Crystal & Symmetry & System & Theory & Remark & Result \\
\hline
bismuth indate(11-20) & R3c, no. 161 & 8.8 Å film & HISS+SOC & - & conduction band minimum below the vacuum level 3.28 eV \\
B2 RhAl & Pm-3m & Mo substituting for Al, 1 in 16 & DFT-PBEsol & doubtful & total magnetic moment per cell 1.913 Bohr magnetons \\
VMo$_2$O$_8$ & P-3m1, no. 164 & - & DFT-r2SCAN & - & magnetization M 0.09 μB/atom \\
Ga$_2$AlN$_3$ & Cc, no. 9 & N-site C (site 2 of 3), 1 in 24 & DFT-PBEsol & - & total magnetic moment per cell 0.972 Bohr magnetons; largest local magnetic moment (spin contribution) 0.309 Bohr magnetons \\
Sr$_2$Pd$_3$ & Cmce, no. 64 & - & DFT-PBEsol & - & B$_0$ 69 GPa \\
Mg8SeTe7 & Pmm2 & - & DFT-PBEsol & - & Hill shear modulus 11.99 GPa; polycrystalline Young's modulus (Hill) 32.49 GPa; Poisson's ratio (Voigt–Reuss–Hill average) 0.355; polycrystalline P-wave velocity 3.775 km/s; transverse elastic wave velocity in the polycrystal 1.791 km/s; Debye temperature (elastic) 188.2 K \\
TiNb2Mo3 & P4/mmm & - & PET-MAD-S 1.6 (machine-learned potential) & - & atomic volume 16.6 Å3/atom \\
TiRh$_2$Al(100) & I4/mmm, no. 139 & 4.1 Å film & r2SCAN+rVV10 & - & work function φ 4.49 eV \\